First-principles data

## VPtGe [P21/m]
r²SCAN results
incompressibility: 200 GPa

## triclinic RbKH₂S₂O₆ [P1], -1.5% strain applied along the [001] axis
HSE results
volume per atom: 14.9 Å^3/atom

## rhombohedral barium gallium oxide (Ba₃Ga₂O₆) [R-3c]
HSE results
ρ: 5.401 g/cc
mean nearest-neighbor separation: 2.008 angstrom
unit cell dimension a: 10.29 angstrom
length of lattice vector c: 13.03 angstrom
mean distance between the barium site and the 10 closest atoms: 2.947 angstrom

## tetragonal Rh-Ir-Al compound Rh₃IrAl₄ [P4/mmm]
HSE results
lowest zone-center optical phonon frequency (negative if imaginary): 86.40 cm-1

## tetragonal zirconium rhodium arsenide (ZrRhAs) [P4/nmm]
GGA-PBEsol results
E_form: -0.48 eV per atom

## CrRh6Au [P4/mmm]
r²SCAN results
remark: without LO-TO splitting
highest Γ-point phonon frequency: 248 cm-1

## tetragonal rubidium magnesium arsenide (RbMgAs) [P4/nmm]
GGA-PBEsol results
incompressibility: 26 GPa

## triclinic C₈H₅ClN₄ [P-1], biaxially strained by +1% in the (001) plane
r2SCAN+D3(BJ) results
remark: doubtful
conduction-band effective mass: 3.60 m₀

## monoclinic LaRuGeSi [P2₁/m]
GGA-PBEsol results
volume per atom: 19.2 Å^3/atom

## Mg4LaIn3 [P4/mmm]
HSE results
calculated bandgap energy: 0.00 eV

## Zr3W2 [I4/mmm], on the lattice of Ta3W2
HSE results
incompressibility: 210 GPa

## orthorhombic Ba-Au compound BaAu [Pnma]
N12-SX results
average DOS within approximately ±0.2 eV of the Fermi level: 0.433 states/eV per atom

## tetragonal Ru-Ni-Cu compound RuNi₃Cu₄ [P-4m2]
DFT-LDA results
remark: doubtful
Voigt–Reuss–Hill shear modulus: 80.66 GPa
Hill Young's modulus EH: 216.8 GPa
C11: 292.9 GPa
C12: 196.5 GPa
C13: 204.2 GPa
C33: 287.4 GPa

## In2Al2STe3 [P3m1]
rev-vdW-DF2 results
calculated Eg^dir: 0.401 eV

## orthorhombic Ge₂SnSiO₈ [Pmmm], -1% strain applied along the [001] axis
r²SCAN results
volume per atom: 9.6 Å^3/atom

## trigonal GeSi₁₀C₅ [P3m1], at 12 GPa
GGA-PBEsol results
average DOS within approximately ±0.4 eV of the Fermi level: 0.271 states/eV per atom